Simulation summary

N at the (3 -4 0)/(2 -11 10) Σ75 asymmetric GB (52.2°) of fcc Cu, lowest arrangement found, 2.09 solute atoms per nm² | r2SCAN (remark: not checked against measurements) | per-solute average segregation energy vs. the ground-state site in bulk Cu, negative if bound: -0.79 eV
initially bare Ir(111), after adsorbing 5.2 S per nm², removal of one surface atom as Ir(g), 0.76 nm² cell | r²SCAN+rVV10 (remark: not checked against measurements; an upper bound) | E_removal (easiest site found, any ligands from the surface): 9.48 eV
monoclinic HfO₂(001) film with TaN(001) top and bottom electrodes, added O atom (bonded to 5 Ta at 2.11 to 2.54 Å; in the electrode's outer plane) at O on N's site (in the electrode's outer plane) in a stack | r²SCAN ΔSCF (remark: atoms' shifts narrowly missed their lab check; one small model of the interface; the stack has a lower, rebuilt form; the oxide's binding energies are probably too high) | oxygen 1s photoelectron binding energy E_b below the Fermi level, calibrated to one experimental reference line: 531.69 eV
w-GaN, (0001) film at -2% biaxial strain | r2SCAN (remark: not checked against measurements) | unit-cell parameter a: 3.120 angstrom | lattice parameter c: 5.236 angstrom
the reaction SiI2N(C(CH3)(NCH(CH3)2))(CH(CH3)2)* → iPr-amd* + SiI2* on Ni/Si-terminated NiSi(111), iPr-amd: N,N'-diisopropylacetamidinate | RPBE//rev-vdW-DF2 (remark: not checked against measurements; the surface itself rearranges; a bond is so stretched that an adsorbate may be little more than its pieces) | reaction energy relative to isolated adsorbed species, without coadsorbate interactions: -0.67 eV
an O vacancy with added H near the interface of amorphous HfO2 on amorphous SiO2, 0.3 Å into the amorphous HfO2 from interface 1 | HSE06 (remark: one site in one model; its depth differs with its charge; not checked against measurements) | E_b(H) referenced to H interstitial 4.0 Å inside a-SiO₂, bound > 0, E_F = E_C of a-HfO₂: 1.34 eV
lone molybdenum adatom at a close-packed step on Mo(110) whose edge has antimony in every second site | RPBE (remark: the adatom is metastable, as it's lower once it enters or rearranges the surface; the added element's arrangement is assumed) | energy change for attachment to the step from the lower terrace, relative to the terrace site: -0.216 eV
Hf₀.₅Zr₀.₅O₂ with the monoclinic P21/c structure, Sr acceptors on 3.12% of the cation sublattice, O-site vacancies (1.56%) providing charge compensation, clamped to the polar phase's (111) plane at +1% biaxial strain, in its own lowest orientation, one quasi-random Zr16Hf15SrO63 cell | LDA (remark: not checked against measurements) | minimum pseudocubic lattice parameter: 4.896 angstrom | second-longest pseudocubic lattice parameter: 5.046 angstrom | maximum pseudocubic lattice parameter: 5.266 angstrom
an O vacancy in a stack of amorphous Al2O3 between Pt(111) electrodes, 2.2 Å from the electrode's outer plane at interface 2, at a site bonded to 2 Al + 1 Pt, 9.9×10¹³ per cm² | PBEsol (remark: one site in one model) | Bader charge transfer from defect to electrode, in electrons gained by the electrode: 1.04
antiperovskite Ni₃CdN, r2SCAN structure | r2SCAN | ballistic conductance per unit area across the (001) plane: 0.556 ×10¹⁵ S/m² | ballistic conductance per unit area across the (110) plane: 0.549 ×10¹⁵ S/m² | ballistic conductance per unit area across the (111) plane: 0.543 ×10¹⁵ S/m²
H⁺ elimination from SiH(CF₃)⁺ in vacuum to yield Si(CF₃) | ωB97M-V//ωB97X-D3(BJ) (remark: not checked against measurements) | dissociation energy D_0: 7.22 eV
Ga-Zn-O in the amorphous phase (Ga:Zn at. ratio 2:1), O atom (bonded to 3 Ga at 1.85 to 1.89 Å), defect-free, quenched sample 2 | r2SCAN (remark: such values missed their lab check; a learned potential made the glass) | ¹⁷O QCC (C_Q): 6.25 MHz | EFG asymmetry parameter η: 0.12